WMn₈Ru₃ (P3m1, No. 156)
functional: r2SCAN
electrons per atom (filled shells, W 5d): 5.1
band centre from the Fermi level (filled shells, W 5d): -2.70 eV
electrons per atom (filled shells, Mn 3d): 5.7
band centre from the Fermi level (filled shells, Mn 3d): -2.85 eV
electrons per atom (filled shells, Ru 4d): 7.4
band centre from the Fermi level (filled shells, Ru 4d): -2.71 eV

SrV₂SbO₈ (C2/m, No. 12)
functional: r2SCAN+U
reflectance (450 nm): 11 %
reflectance (550 nm): 15 %
reflectance (633 nm): 11 %
reflectance (650 nm): 10 %

Na₂CeSnI₈ (P2/m, No. 10)
functional: r2SCAN+rVV10
plasma frequency: 1.17 eV
rms Fermi velocity: 1.47 ×10⁵ m/s
resistivity times mean free path: 81.3 ×10⁻¹⁶ Ω m²
lowest plasma frequency: 0.23 eV
highest plasma frequency: 1.83 eV
resistivity times mean free path along best axis: 34.0 ×10⁻¹⁶ Ω m²

K₄Ac₃PuS₈ (R3̄m, No. 166)
functional: r2SCAN+rVV10
net magnetic moment: 0.3 μB per atom

Ta₃Nb₂Ir (Cmmm, No. 65)
functional: r2SCAN
colour CIELAB (L*): 81
colour CIELAB (a*): 1
colour CIELAB (b*): 3
colour CIELAB (C*): 4

LiVOsSi (F-43m)
functional: r2SCAN
distance to the next valence band: 0.00 eV

TaNb₄Si₃ (I4/mcm, No. 140)
functional: r2SCAN
quadrupole coupling size (Nb): 6.19 MHz
highest NQR line (Nb): 1.03 MHz

HfZrBi (I4mm, No. 107)
functional: r2SCAN
states at the Fermi level: 0.59 per eV per atom